Computed values

At the r2SCAN on r2SCAN+rVV10 geometries level, a surface Hf atom (bonded to 5 O, and to O of the adsorbate; 0.8 Å below the adsorbate-free surface's top heavy atom) beside intact adsorbed CO2 on bare m-HfO2(001) surface (adsorbate coverage of 0.95 per nm²) (remark: the surface is metastable, as it has a lower form) shows a Bader charge of Hf (ground state) of 2.64 e and a Bader charge of Hf (with the core hole, counting its charge) of 2.77 e.